{"compound": "interstitial H near the interface of SiO2 on Ge(001)", "system": "1.0 Å into the amorphous SiO2 from interface 2, bonded to 1 O at charge +1, bonded to 1 O at charge -1", "method": "TASK", "remark": "one site in one model; includes a wider rearrangement of the stack; the H stays a proton, with its electrons on the stack's own atoms; the same calculation in HSE06 missed its lab check", "effective correlation energy U (charge 0) [eV]": 0.35}
{"compound": "clean Ge(100)-p(2×2) with buckled dimers", "system": "Si atom (in C4H13N2Si; bonded to H and 2 N, and to Ge of the surface) of the adsorbed product of the step SiH(NMe2)3 → SiH(NMe2)2* + NMe2*, 0.78 nm⁻² coverage", "method": "PBEsol ΔSCF on r2SCAN+rVV10 geometries", "remark": "its lab check passed, but had no case like this; the product may have lower forms", "core-level Si 2p3/2 binding energy (from the vacuum level of the adsorbate-free surface, calibrated to one measured line) [eV]": 105.71}
{"compound": "surface step Al(CH3)2(C5H5)* → Al(CH3)(C5H5)* + CH3* on RuAl(110), Al/Ru-terminated", "method": "harmonic transition-state theory on optB88-vdW//rev-vdW-DF2", "remark": "the same calculation in rev-vdW-DF2 missed its lab check on barriers; an adsorbate's ring lies on the surface, and has nearly left its metal; no saddle was found on the path", "log10 of the forward rate constant in s⁻¹ (200 °C)": 13.0, "log10 of the forward rate constant in s⁻¹ (300 °C)": 13.1, "log10 of the forward rate constant in s⁻¹ (400 °C)": 13.1, "log10 of the backward rate constant in s⁻¹ (300 °C, per site at unit coverages)": 12.5}
{"compound": "hydroxylated monoclinic HfO2(-111) (2.3 terminal OH nm⁻², 2.3 bridging OH nm⁻²)", "system": "etch step *Hf + *OH + HF(g) + HF(g) → *Hf-F + HF(g) + H2O(g) (HF turning OH into H2O, with a second HF as the proton's relay), in-plane supercell area: 1.31 nm2", "method": "RPBE//r2SCAN+rVV10", "remark": "not checked against measurements; a better way to the gas may need less", "desorption energy of both gaseous products [eV]": 1.09}
{"compound": "a regular Al-O bond near the interface of amorphous Al2O3 on monolayer WSe2", "system": "1.8 Å into the amorphous Al2O3 from interface 1, total charge 0, reaction: among the atoms of Al-O + H2, a step that breaks Al-O and H-H and forms Al-H, Al-O and O-H", "method": "r2SCAN+rVV10", "remark": "one path at one site in one model; a more direct path may be much lower; not checked against measurements", "energy of the transition state relative to the neutral site alone and H2 in the gas [eV]": 2.01}
{"compound": "α-gallium mononitride", "system": "In–Mn defect pair (InGa–MnGa), charge +2, spin 1, about C1 symmetry, nucleus: Ga with 4 N at 1.92 to 2.05 Å, 3.19 Å from the atom with the most spin", "method": "HSE06", "quadrupole coupling eQVzz/h of ⁶⁹Ga [MHz]": 32.5, "field-gradient asymmetry η": 0.09, "net spin on the atom (in its Voronoi cell) [electrons]": 0.008, "net s spin on the atom (in its PAW sphere) [electrons]": 0.003, "net p spin on the atom (in its PAW sphere) [electrons]": 0.006}
{"compound": "a-SiO2 (4.1 OH/nm²)", "system": "band of the Hf-N stretch of N bonded to two C and Hf (the highest in wavenumber of 3 such; one mode per cell) at the reacting site after the step O-H* + Hf(NEtMe)4 → O-Hf(NEtMe)3* + HNEtMe, slab model with a cell area of 1.5 nm²", "method": "rev-vdW-DF2", "remark": "such values missed their lab check in r2SCAN+rVV10; one small patch, and a learned potential made the glass; the product may have lower forms", "harmonic wavenumber [cm-1]": 562}
{"compound": "N substituting for Si, plus added H, near the SiO2/Si(001) interface in structural model 3", "system": "distance from interface 1 into the Si: 3.9 Å", "method": "r2SCAN", "remark": "one site in one model; not checked against measurements", "passivation reaction energy (negative if exothermic) exchanging atoms with H2 molecules (Fermi level at mid-gap of Si) [eV]": -0.93}
{"compound": "InGaZnO4", "space_group": "P2/m", "system": "W on In's site next to a vacancy of Zn, with its cations ordered, on the In site with 6 O neighbours at a mean 2.19 Å, net spin 0 μB at charge +1 and 1 μB at charge 0", "method": "r2SCAN", "remark": "one charge would lose its carrier to a band; such barriers missed their lab check, and real ones can be far lower", "classical capture barrier from the configuration-coordinate curves (electron capture at charge +1) [eV]": 0.30, "classical capture barrier from the configuration-coordinate curves (hole capture at charge 0) [eV]": 0.48}
{"compound": "cubic diamond (carbon)", "system": "vanadium substitutional, charge -1, spin 1, about Td symmetry, nucleus: V with 12 C at 1.82 to 2.57 Å, part of the defect and with the most spin", "method": "r2SCAN on HSE06 geometries", "remark": "not checked against measurements", "quadrupole coupling eQVzz/h of ⁵¹V [MHz]": 0.00}
{"compound": "aqueous-phase scission of the zinc–tellurium bond in Zn(OH)(H2O)2-TeH (a molecular model for ZnTe) by HF", "system": "3 additional explicit water molecules, 1 M etchant, pathway in which the metal first binds the incoming group", "method": "ωB97M-V/SMD//B3LYP-D4", "remark": "this method missed its lab check; a structure keeps a stray imaginary mode; the metal has fewer neighbors than in many solids, so may react far more easily than its film; the metal may hold too few waters; ωB97M-V's barriers on metals are below measured ones", "Gibbs energy barrier at 25 °C (largest rise from the reactants or any minimum reached first) [kJ/mol]": 43.9, "log10 of the Eyring rate per bond in s⁻¹ (25 °C, 1 mol/L of etchant)": 5.1}
{"compound": "CH3CH(CH3)N(ads) → CH3C(CH3)N(ads) + H(ads) on Al-terminated NiAl(100)", "method": "optB88-vdW//rev-vdW-DF2", "remark": "not checked against measurements", "reaction energy (each species adsorbed separately) [eV]": -0.42}
{"compound": "an NbOI2-type monolayer of NbOClBr (Cl above, Br below)", "system": "uniform polarization reversal at fixed lattice, s is the path length over all atoms", "method": "r2SCAN+rVV10", "remark": "not checked against measurements", "energy relative to the start at s = 0.04 Å [meV per 8-atom cell]": 2.2, "energy relative to the start at s = 0.09 Å [meV per 8-atom cell]": 11.3, "energy relative to the start at s = 0.14 Å [meV per 8-atom cell]": 18.2, "energy relative to the start at s = 0.19 Å [meV per 8-atom cell]": 12.5, "energy relative to the start at s = 0.25 Å [meV per 8-atom cell]": 7.7}
{"compound": "anatase titanium(IV) oxide", "system": "substitutional Mg on the Ti site (MgTi), N↑ − N↓ equivalent to 1 μB at q = -1 and 0 μB at q = -2", "method": "HSE06", "remark": "one charge is never the lowest (negative U); such values missed their lab check", "effective phonon energy (charge -1, along the -1/-2 configuration coordinate) [meV]": 38, "relaxation energy (charge -2, from the geometry of charge -1) [eV]": 1.58, "Huang Rhys factor (charge -2, from the geometry of charge -1)": 33, "effective phonon energy (charge -2, along the -1/-2 configuration coordinate) [meV]": 44, "emission width at 0 K (electron capture at charge -1) [eV]": 0.64}
{"compound": "the reaction CH3C(O)CHC(CH2)O* → CH3C(O)CHCCH2* + O* on Si-terminated IrSi(011) (axes b < a < c) precovered with 15.3 Si per nm²", "system": "1.57 nm² cell", "method": "harmonic transition-state theory on r2SCAN+rVV10//rev-vdW-DF2", "remark": "the same calculation in rev-vdW-DF2 missed its lab check on clean surfaces' barriers; the surface itself rearranges; an adsorbed state may be short-lived; the barrier may be too high, as the path starts above the reactants' lowest state; the layer is metastable", "log10 of the forward rate constant in s⁻¹ (200 °C)": 1.7, "log10 of the forward rate constant in s⁻¹ (300 °C)": 3.8, "log10 of the forward rate constant in s⁻¹ (400 °C)": 5.2}
{"compound": "amorphous phase of In-Ga-Zn-O with 1:4:1 cation stoichiometry", "system": "O atom (neighbours Ga at 1.88 Å (which has 4 O), Ga at 1.95 Å (5 O), Ga at 1.95 Å (4 O); 3.85 Å from the defect) at an O vacancy (charge 0; the missing O was bonded to 2 Ga and 1 Zn; nearest metals Ga at 1.5 Å, Ga at 1.6 Å, Zn at 2.7 Å, Ga at 3.0 Å and Ga at 3.5 Å), broadened by 1 eV, energy scale aligned to the experimental peak of ZnO", "method": "r2SCAN with half a core hole", "remark": "not checked against measurements; a learned potential made the glass", "peak cross-section of the O K-edge absorption (the only peak) [Mb]": 1.41}